Calculated properties

r2SCAN run on Np₂AcRb₃O₉ (P3̄m1, No. 164) finished: electron DOS mass mde = 8.6 m_e, NC (300 K) = 6.4e+20 cm^-3, energy difference from the first conduction band to the next with the same spin = 0.00 eV, mh* (DOS) = 39 m_e, effective DOS Nv (T = 300 K) = 6.1e+21 cm^-3, separation of the two highest valence bands in the VBM spin channel = 0.36 eV
r²SCAN+rVV10 run on RbKYb2P2 (P4mm) finished: effective hole mass parallel to the ab plane = 43 m_e
r2SCAN run on ZnPd₃Sr₄ (Pmm2, No. 25) finished: Im ε_inter at ħω = 0.5 eV = 51, Im ε_inter at ħω = 0.75 eV = 30, Im ε_inter at ħω = 1 eV = 18, Im ε_inter at ħω = 1.25 eV = 15, Im ε_inter at ħω = 1.5 eV = 14, Im ε_inter at ħω = 2 eV = 11
r2SCAN run on Ca2ZrPt4Ge3 (P-4m2) finished: free-carrier plasma energy without interband screening = 3.06 eV, minimum Drude plasma frequency over polarization directions = 2.76 eV, lowest-energy plasmon = 14.81 eV, solar energy absorption of an opaque layer = 49 %, T_vis of a 10 nm film = 30 %, energy width ΔE of the hyperbolic window = 0.00 eV
r²SCAN+rVV10 run on VNiTe (P3̄m1, No. 164) finished: elastic constant C11 = 141 GPa, elastic constant C12 = 58.1 GPa, elastic constant C13 = 18.6 GPa, elastic constant C33 = 47.8 GPa, elastic constant C44 = 14.7 GPa, elastic constant C14 = 8.1 GPa
r2SCAN run on Ga₃RuHf₂ (P6₃/mmc, No. 194) finished: hafnium site moment = 0.18 μB, ruthenium site moment = 0.05 μB
r²SCAN+rVV10 run on LiRbSiAs₂ (C2/m, No. 12) finished: mean atoms-in-molecules (AIM) charge on Rb = 0.77 e, mean atoms-in-molecules (AIM) charge on Li = 0.86 e, mean atoms-in-molecules (AIM) charge on Si = 1.05 e, mean atoms-in-molecules (AIM) charge on As = -1.34 e
r²SCAN+rVV10 shifted to the HSE06 gap run on TlKSe (P2₁/m, No. 11) finished: refractive index at 40° from [001] at a wavelength of 589 nm = 2.69, refractive index for 589 nm light polarised parallel to the b-axis = 2.82, 589 nm refractive index along an indicatrix axis inclined at 16° to a = 2.92
r²SCAN+rVV10 run on CuBi₄Te₇ (P3̄m1, No. 164) finished: minimum Cu–Te interatomic distance = 2.84 angstrom, minimum Bi–Te interatomic distance = 3.04 angstrom
r2SCAN run on SnO₂ (Pnma, No. 62) finished: mean atoms-in-molecules (AIM) charge on Sn = 2.57 e, mean atoms-in-molecules (AIM) charge on O = -1.29 e
r²SCAN+rVV10 run on URbSe₂ (P6₃/mmc, No. 194) finished: total DOS at the Fermi energy calculated with SOC = 0.20 per eV per atom
r2SCAN run on CsAs₄F₁₃ (I4̄, No. 82) finished: effective hole mass parallel to the ab plane = 7.1 m_e, mh* (∥ c) = 11 m_e
r²SCAN+rVV10 run on MgZn2Br6·6H2O (Immm) finished: mean atoms-in-molecules (AIM) charge on Mg = 1.79 e, mean atoms-in-molecules (AIM) charge on Zn = 1.04 e, mean atoms-in-molecules (AIM) charge on O = -1.27 e, mean atoms-in-molecules (AIM) charge on H = 0.61 e, mean atoms-in-molecules (AIM) charge on Br = -0.59 e
r2SCAN run on BiLa₃O₆ (R3̄, No. 148) finished: mean atoms-in-molecules (AIM) basin volume for La = 20.2 Å³, mean atoms-in-molecules (AIM) basin volume for Bi = 18.7 Å³, mean atoms-in-molecules (AIM) basin volume for O = 17.0 Å³
r2SCAN run on ScPtCa₂O₆ (P2₁/c, No. 14) finished: platinum site moment = 0.32 μB
r2SCAN run on Al₃Rh₂V (P4/mmm, No. 123) finished: mean atomic volume = 13.7 Å^3/atom
r²SCAN+rVV10 run on CuCaBaTe₃ (Cmcm, No. 63) finished: mean atoms-in-molecules (AIM) charge on Ba = 1.40 e, mean atoms-in-molecules (AIM) charge on Ca = 1.44 e, mean atoms-in-molecules (AIM) charge on Cu = 0.19 e, mean atoms-in-molecules (AIM) charge on Te = -1.01 e
r2SCAN run on RuNiZrSc (F4̄3m, No. 216) finished: free-carrier plasma energy without interband screening = 4.11 eV, minimum Drude plasma frequency over polarization directions = 3.95 eV, lowest-energy plasmon = 13.21 eV, solar energy absorption of an opaque layer = 44 %, T_vis of a 10 nm film = 30 %, average imaginary part of the interband relative permittivity (800–2500 nm) = 37
r2SCAN run on NaGaO2 (R-3m) finished: elastic constant C11 = 298 GPa, elastic constant C12 = 109 GPa, elastic constant C13 = 53.3 GPa, elastic constant C33 = 230 GPa, elastic constant C44 = 67.0 GPa, elastic constant C14 = -1.7 GPa
r2SCAN run on SrBr2·H2O (Pnma) finished: elastic constant C11 = 42.4 GPa, elastic constant C12 = 20.5 GPa, elastic constant C13 = 17.7 GPa, elastic constant C22 = 52.9 GPa, elastic constant C23 = 23.2 GPa, elastic constant C33 = 46.1 GPa
r²SCAN+U run on PuRb₂Cl₅ (Pnma, No. 62) finished: μ_0M_s = 0.24 T
r²SCAN+rVV10 run on RhSCl (P3m1, No. 156) finished: effective mass of conduction electrons within the a–b plane = 1.4 m_e, me*[001] = 1.4 m_e
r2SCAN run on Rh₆ScSi₄ (P6̄m2, No. 187) finished: bulk modulus = 225 GPa
HSE06 run on HgNaCl₃ (Pnma, No. 62) finished: calculated Eg = 3.90 eV
r2SCAN run on Bi₃AlPd₁₂ (P4/mmm, No. 123) finished: Pd 4d partial density of states at the Fermi level per eV per Pd atom = 0.36, Al 3p partial density of states at the Fermi level per eV per Al atom = 0.15, Bi 6s partial density of states at the Fermi level per eV per Bi atom = 0.044, Bi 6p partial density of states at the Fermi level per eV per Bi atom = 0.74
r2SCAN run on Al₆ZnCu₁₀ (P3̄1m, No. 162) finished: Vzz(Zn) = 1.68 ×10²¹ V/m², zinc electric field gradient (EFG) asymmetry parameter = 0.00, Zn quadrupolar coupling magnitude = 4.95 MHz, max. NQR freq. (Zn) = 1.48 MHz, Vzz(Al) = 1.31 ×10²¹ V/m², aluminum electric field gradient (EFG) asymmetry parameter = 0.69
r2SCAN run on Ir₇Zr₄Ge₆ (Im3̄m, No. 229) finished: bulk modulus = 214 GPa
r²SCAN+rVV10 run on AcLa₂Na₃Se₆ (C2/m, No. 12) finished: electron effective mass along a direction 9° from [101̄] = 0.62 m_e, effective mass of electrons in the plane perpendicular to that direction = 0.57 m_e
r2SCAN run on RhNiCoCr (Pmmm, No. 47) finished: mean atomic volume = 12.1 Å^3/atom
r²SCAN+U shifted to the HSE06 gap run on PaCoBaO₅ (C2/c, No. 15) finished: energy at which direct absorption first reaches 1 per micrometre = 3.03 eV, calculated absorption threshold measured from the band-gap energy = 0.03 eV, energy at which direct absorption first reaches 10 per micrometre = 3.56 eV, α at 589 nm (direct transitions only) = 0.00 per μm, η_max of an ideal 0.5 μm thick solar cell (direct transitions only) = 3.4 %
r²SCAN+U shifted to the HSE06 gap run on Ba2CuMgFe2F14 (C2/c) finished: 589 nm refractive index along an indicatrix axis inclined at 25° to a = 1.51, refractive index for 589 nm light polarised parallel to the b-axis = 1.51, refractive index at 27° from [001] at a wavelength of 589 nm = 1.52
r²SCAN+U+rVV10 run on RbCoScCl6 (C2) finished: electron DOS mass mde = 9.7 m_e, NC (300 K) = 7.6e+20 cm^-3, energy difference from the first conduction band to the next with the same spin = 0.49 eV, energy of the opposite-spin conduction band minimum above the CBM = 0.61 eV, hole effective mass = 7.2 m_e, mh* (DOS) = 5.7 m_e